First-principles data

Calculations on MnAgIn2Te4 (space group I-42m) with PBEsol+DMFT yield a largest persistent d-electron local moment in the paramagnet of 4.093 μB and an instantaneous d-shell moment (maximum over sites) of 4.147 μB.
With HSE, we obtain for the (110) facet of monoclinic Ru5Nb2Ti3 (space group No. 10) (thickness t = 11.2 Å) (remark: doubtful: it includes the strain energy of another functional's geometry) a specific surface energy of 2.8 J m-2.
With GGA-PBEsol, we obtain for neutral F_i in monoclinic MnScF5 (space group No. 15) (supercell size: 28 atoms) a calculated largest gap near E_F of 1.987 eV and a calculated E_LUMO − E_HOMO of 0.000 eV.
Calculations on S_P (3-fold site) in hexagonal Ni12Y2P7 (space group No. 174) (1 in every 14 substituted) with HSE (remark: doubtful: it includes the strain energy of another functional's geometry) yield a substitutional energy of 0.6 eV.
Calculations on VRh2Pt (space group Ama2) with r²SCAN yield a volume per atom of 14 Å³ per atom.
Calculations on Cd_Ag in rhombohedral Al7Ag2Ca3 (space group No. 166) (1 in every 8 substituted) with r²SCAN+SOC yield a substitutional energy of 0.4 eV.
With GGA-PBEsol, we obtain for Ta substituting for Ti (next to 1 Al, 12 Fe and 3 Ti) in Ti3Fe8Al (space group P3m1) (1 in 9) a substitutional energy of 0.2 eV.
With r²SCAN, we obtain for the (010) surface of Pt6Cu5Al (space group Cmmm) (17.6 Å film) an average nearest-neighbour interatomic distance of 2.588 Å, a film thickness t from the outermost nuclear positions of 15.95 Å and a shortest interatomic contact of 2.543 Å.